{"compound": "clean Ru(0001) surface", "system": "reaction Hf(NMe2)4 → C8H23HfN4* + H* (by C-H scission; Hf(NMe2)4 = tetrakis(dimethylamido)hafnium) at a full inhibitor layer of butylphosphonic acid (bound by BuPO3H2 → PC4H10O3* + ½ H2; 5.7 per nm²), 1.57 nm² cell, gas at 10 Pa", "method": "transition-state theory on rev-vdW-DF2//r2SCAN+rVV10", "remark": "not checked against measurements; a surface atom is drawn up, over an unknown barrier; from a constrained structure, not a true saddle; its electronic state is in doubt; the reference layer relaxed to a lower form; with estimated vibrations", "log10 of the rate constant of the reaction from the adsorbed state in s⁻¹ (250 °C)": -76.3}
{"compound": "a-MoO3 with 4.1 OH/nm² (Mo native oxide model)", "system": "reaction O-H* + Mo(cht)(CO)3 → O-Mo(CO)3(cht·H)* (Mo(cht)(CO)3 = tricarbonyl(cycloheptatriene)molybdenum), 1.46 nm² cell, gas at 10 Pa", "method": "transition-state theory on rev-vdW-DF2//r2SCAN+rVV10", "remark": "this method missed its lab check on sticking probabilities; an electron probably moves on adsorption; its electronic state is in doubt; one patch of a glass that a learned potential made; with estimated vibrations", "log10 of the rate constant of the reaction from the adsorbed state in s⁻¹ (250 °C)": -7.8}
{"compound": "a-Ta2O5 with an OH site density of 4.7 sites/nm²", "system": "reaction aniline → NHPh* + H* (by N-H scission), 1.27 nm² cell, gas at 10 Pa", "method": "transition-state theory on ωB97M-V//r2SCAN+rVV10", "remark": "r2SCAN+rVV10 missed its lab check on sticking probabilities; one patch of a glass that a learned potential made; the slab has a lower form; with estimated vibrations", "log10 of the rate constant of the reaction from the adsorbed state in s⁻¹ (250 °C)": -0.8}
{"compound": "clean TiN(100)", "system": "reaction Ru(tmm)(CO)3 → Ru(tmm)(CO)2* + CO* (Ru(tmm)(CO)3 = tricarbonyl(trimethylenemethane)ruthenium) at a full inhibitor layer of thiophene (bound by thiophene → C4H3S* + ½ H2; 3.9 per nm²), 1.78 nm² cell, gas at 10 Pa", "method": "transition-state theory on rev-vdW-DF2//r2SCAN+rVV10", "remark": "not checked against measurements; from a constrained structure, not a true saddle; its electronic state is in doubt; the top may be a constrained point on the way into the layer; with estimated vibrations", "log10 of the rate constant of the reaction from the adsorbed state in s⁻¹ (250 °C)": -5.3}
{"compound": "amorphous Al2O3 with 7.2 OH per nm²", "system": "reaction O-[C4H12NSi]* + MoCl5 → O-MoCl4* + [C4H12NSi]Cl at a full inhibitor layer of bis(dimethylamino)dimethylsilane (bound by SiMe2(NMe2)2 + H* → SiC4H12N* + C2H7N; 1.8 per nm²), 1.11 nm² cell, gas at 10 Pa", "method": "transition-state theory on HSE06-D3(BJ)//r2SCAN+rVV10", "remark": "not checked against measurements; an unconfirmed saddle; one patch of a glass that a learned potential made; other bonds change too; the slab has a lower form; with estimated vibrations", "log10 of the rate constant of the reaction from the adsorbed state in s⁻¹ (400 °C)": 3.7}
{"compound": "Si(100)-(2×1):H with one H per dimer atom", "system": "reaction Si-H* + PH2(tBu) → Si-PH(tBu)* + H2 (PH2(tBu) = (tert-butyl)phosphine), 1.18 nm² cell, gas at 10 Pa", "method": "transition-state theory on HSE06-D3(BJ)//r2SCAN+rVV10", "remark": "r2SCAN+rVV10 missed its lab check on sticking probabilities; with estimated vibrations", "log10 of the rate constant of the reaction from the adsorbed state in s⁻¹ (250 °C)": -5.1}
{"compound": "a-WO3 with 4.1 OH/nm² (W native oxide model)", "system": "reaction Ru(dmpd)2 → C14H21Ru* + H* (by C-H scission; Ru(dmpd)2 = bis(2,4-dimethylpentadienyl)ruthenium), 1.46 nm² cell, gas at 10 Pa", "method": "transition-state theory on HSE06-D3(BJ)//r2SCAN+rVV10", "remark": "r2SCAN+rVV10 missed its lab check on sticking probabilities; a higher saddle may lie on the way; an unconfirmed saddle; an upper limit; one patch of a glass that a learned potential made; with estimated vibrations", "log10 of the rate constant of the reaction from the adsorbed state in s⁻¹ (250 °C)": -5.1}
{"compound": "(101) surface of α-cristobalite SiO2 with an areal chlorine density of 4.9 nm⁻²", "system": "reaction SiMe3(NMe2) → SiMe3* + NMe2* (opening one of the surface's Si-O bonds; SiMe3(NMe2) = (dimethylamino)trimethylsilane), 1.63 nm² cell, gas at 10 Pa", "method": "transition-state theory on optB88-vdW//r2SCAN+rVV10", "remark": "r2SCAN+rVV10 missed its lab check on sticking probabilities; with estimated vibrations", "log10 of the rate constant of the reaction from the adsorbed state in s⁻¹ (250 °C)": -18.1}
{"compound": "clean Mo(110) surface", "system": "reaction Mo(NtBu)2(NMe2)2 → Mo(NtBu)(NMe2)2* + NtBu* (Mo(NtBu)2(NMe2)2 = bis(tert-butylimido)bis(dimethylamido)molybdenum) at a full inhibitor layer of aniline (bound by aniline → C6H6N* + ½ H2; 2.6 per nm²), less one molecule per cell,, 1.54 nm² cell, gas at 10 Pa", "method": "transition-state theory on rev-vdW-DF2//r2SCAN+rVV10", "remark": "not checked against measurements; with estimated vibrations", "log10 of the rate constant of the reaction from the adsorbed state in s⁻¹ (250 °C)": -6.2}
{"compound": "a-Si3N4 with 4.3 NH2/nm² and 4.3 NH/nm²", "system": "reaction Hf(NEtMe)4 → HfC12H32N4* (in which the surface's N-Si bond parts; Hf(NEtMe)4 = tetrakis(ethylmethylamido)hafnium), 2.33 nm² cell, gas at 10 Pa", "method": "transition-state theory on ωB97M-V//r2SCAN+rVV10", "remark": "r2SCAN+rVV10 missed its lab check on sticking probabilities; its edge-sharing tetrahedra may be unusually reactive; one patch of a glass that a learned potential made; other bonds change too; the slab has a lower form; with estimated vibrations", "log10 of the rate constant of the reaction from the adsorbed state in s⁻¹ (250 °C)": -0.8}
{"compound": "NH2/NH3-terminated AlN(0001), with NH2 on 3/4 and NH3 on 1/4 of the topmost Al atoms", "system": "reaction N-H* + Ru(EtCp)(dmpd) → N-Ru(dmpd)* + EtCpH (Ru(EtCp)(dmpd) = (2,4-dimethylpentadienyl)(ethylcyclopentadienyl)ruthenium), 1.00 nm² cell, gas at 10 Pa", "method": "transition-state theory on rev-vdW-DF2//r2SCAN+rVV10", "remark": "this method missed its lab check on sticking probabilities; crowded by its periodic images; the polar slab has an unscreened field; with estimated vibrations", "log10 of the rate constant of the reaction from the adsorbed state in s⁻¹ (250 °C)": -18.2}
{"compound": "amorphous Si2N2O surface terminated with 1.7 NH2, 3.4 OH and 3.4 NH groups per nm²", "system": "reaction O-H* + Ru(EtCp)2 → O-Ru(EtCp)* + EtCpH (Ru(EtCp)2 = bis(ethylcyclopentadienyl)ruthenium), 1.18 nm² cell, gas at 10 Pa", "method": "transition-state theory on optB88-vdW//r2SCAN+rVV10", "remark": "r2SCAN+rVV10 missed its lab check on sticking probabilities; its edge-sharing tetrahedra may be unusually reactive; one patch of a glass that a learned potential made; the slab has a lower form", "log10 of the rate constant of the reaction from the adsorbed state in s⁻¹ (250 °C)": -6.2}
{"compound": "clean Cu(111) surface", "system": "reaction [C6H6N]* + RuCp2 → C5H5* + [C6H6N]Ru(C5H5) (RuCp2 = bis(cyclopentadienyl)ruthenium) at a full inhibitor layer of aniline (bound by aniline → C6H6N* + ½ H2; 5.4 per nm²), less one molecule per cell,, 1.48 nm² cell, gas at 10 Pa", "method": "transition-state theory on optB88-vdW//r2SCAN+rVV10", "remark": "not checked against measurements; a higher saddle may lie on the way; a lower path may exist; an inhibitor lifts off the surface, over an unknown barrier; from a constrained structure, not a true saddle; with estimated vibrations", "log10 of the rate constant of the reaction from the adsorbed state in s⁻¹ (250 °C)": -25.8}
{"compound": "bare C54-phase TiSi2(001)", "system": "reaction [C5H4N]* + Ru(tmm)(CO)3 → [C5H4N]Ru(tmm)(CO)2* + CO (Ru(tmm)(CO)3 = tricarbonyl(trimethylenemethane)ruthenium) at a full inhibitor layer of pyridine (bound by pyridine → C5H4N* + H*; 3.8 per nm²), less one molecule per cell,, 1.57 nm² cell, gas at 10 Pa", "method": "transition-state theory on rev-vdW-DF2//r2SCAN+rVV10", "remark": "not checked against measurements; a structure isn't fully relaxed; an upper limit; from a constrained structure, not a true saddle; the slab has a lower form; the true top may be higher; with estimated vibrations", "log10 of the rate constant of the reaction from the adsorbed state in s⁻¹ (250 °C)": -12.4}
{"compound": "a-TiO2 with an OH site density of 4.1 sites/nm²", "system": "reaction butanal → butanal* (bound by its C and its O), 1.46 nm² cell, gas at 10 Pa", "method": "transition-state theory on ωB97M-V//r2SCAN+rVV10", "remark": "r2SCAN+rVV10 missed its lab check on sticking probabilities; one patch of a glass that a learned potential made; with estimated vibrations", "log10 of the rate constant of the reaction from the adsorbed state in s⁻¹ (250 °C)": 6.4}
{"compound": "Cu native-oxide surrogate, Cu2O(100) with 5.6 bridging OH per square nanometer", "system": "reaction Hacac → acac* + H* (by O-H scission; Hacac = acetylacetone (enol)), 1.43 nm² cell, gas at 10 Pa", "method": "transition-state theory on rev-vdW-DF2//r2SCAN+rVV10", "remark": "this method missed its lab check on sticking probabilities; with estimated vibrations", "log10 of the rate constant of the reaction from the adsorbed state in s⁻¹ (250 °C)": 5.1}
{"compound": "Si0.5Ge0.5(100), with OH on each dimer's Si and H on its Ge, on alternate sides of the row", "system": "reaction Ge-H* + aniline → Ge-NHPh* + H2, 1.22 nm² cell, gas at 10 Pa", "method": "transition-state theory on ωB97M-V//r2SCAN+rVV10", "remark": "r2SCAN+rVV10 missed its lab check on sticking probabilities; one random arrangement of the alloy; with estimated vibrations", "log10 of the rate constant of the reaction from the adsorbed state in s⁻¹ (250 °C)": -5.0}
{"compound": "wurtzite CoO(0001) with 5.7 bridging OH per nm² (a model of cobalt's native oxide)", "system": "reaction MoCl5 → MoCl4* + Cl* at a full inhibitor layer of butanethiol (bound by BuSH + OH* → C4H9S* + H2O; 5.7 per nm²), 1.40 nm² cell, gas at 10 Pa", "method": "transition-state theory on rev-vdW-DF2//r2SCAN+rVV10", "remark": "not checked against measurements; a higher saddle may lie on the way; a surface atom is drawn up, over an unknown barrier; from a constrained structure, not a true saddle; its electronic state is in doubt; the top may be a constrained point on the way into the layer; this method nearly closes the oxide's gap; with estimated vibrations", "log10 of the rate constant of the reaction from the adsorbed state in s⁻¹ (400 °C)": -4.0}
{"compound": "amorphous InGaZnO4 with 6.9 OH per nm²", "system": "reaction O-[C3H9Si]* + MoO2Cl2 → O-MoO2Cl* + [C3H9Si]Cl at a full inhibitor layer of (dimethylamino)trimethylsilane (bound by SiMe3(NMe2) + H* → SiC3H9* + C2H7N; 3.4 per nm²), less one molecule per cell,, 1.16 nm² cell, gas at 10 Pa", "method": "transition-state theory on rev-vdW-DF2//r2SCAN+rVV10", "remark": "not checked against measurements; an unconfirmed saddle; one patch of a glass that a learned potential made; other bonds change too; the slab has a lower form; with estimated vibrations", "log10 of the rate constant of the reaction from the adsorbed state in s⁻¹ (400 °C)": -0.6}
{"compound": "hydroxylated ZrO2(-111) in the monoclinic phase, with 4.5 bridging OH/nm²", "system": "reaction MoCl5 → MoCl4* + Cl* at a full inhibitor layer of butanethiol (bound by BuSH + OH* → C4H9S* + H2O; 3.0 per nm²), less one molecule per cell,, 1.33 nm² cell, gas at 10 Pa", "method": "transition-state theory on HSE06-D3(BJ)//r2SCAN+rVV10", "remark": "not checked against measurements; from a constrained structure, not a true saddle; the true top may be higher; with estimated vibrations", "log10 of the rate constant of the reaction from the adsorbed state in s⁻¹ (400 °C)": 5.1}
{"compound": "clean W(110) surface", "system": "reaction AlMe2(OiPr) → AlC4H10O* + CH3* (AlMe2(OiPr) = isopropoxodimethylaluminium) at a full inhibitor layer of acetylacetone (enol) (bound by Hacac → C5H7O2* + ½ H2; 2.7 per nm²), 1.48 nm² cell, gas at 10 Pa", "method": "transition-state theory on optB88-vdW//r2SCAN+rVV10", "remark": "not checked against measurements; from a constrained structure, not a true saddle; with estimated vibrations", "log10 of the rate constant of the reaction from the adsorbed state in s⁻¹ (250 °C)": -6.7}
{"compound": "bare Pt(111)", "system": "reaction Ru(tmm)(CO)3 → Ru(tmm)(CO)2* + CO* (Ru(tmm)(CO)3 = tricarbonyl(trimethylenemethane)ruthenium) at a full inhibitor layer of ethanol (bound by EtOH → C2H5O* + ½ H2; 4.2 per nm²), less one molecule per cell,, 1.67 nm² cell, gas at 10 Pa", "method": "transition-state theory on rev-vdW-DF2//r2SCAN+rVV10", "remark": "not checked against measurements; from a constrained structure, not a true saddle; the top may be a constrained point on the way into the layer; with estimated vibrations", "log10 of the rate constant of the reaction from the adsorbed state in s⁻¹ (250 °C)": 2.3}
{"compound": "a-HfO2 with an OH site density of 6.7 sites/nm²", "system": "reaction O-[C3H9Si]* + HfCp(NMe2)3 → O-Hf(C5H5)(NMe2)2* + [C3H9Si]NMe2 (HfCp(NMe2)3 = (cyclopentadienyl)tris(dimethylamido)hafnium) at a full inhibitor layer of (dimethylamino)trimethylsilane (bound by SiMe3(NMe2) + H* → SiC3H9* + C2H7N; 2.5 per nm²), 1.19 nm² cell, gas at 10 Pa", "method": "transition-state theory on rev-vdW-DF2//r2SCAN+rVV10", "remark": "not checked against measurements; a higher saddle may lie on the way; from a constrained structure, not a true saddle; one patch of a glass that a learned potential made; the true top may be higher; with estimated vibrations", "log10 of the rate constant of the reaction from the adsorbed state in s⁻¹ (250 °C)": -17.7}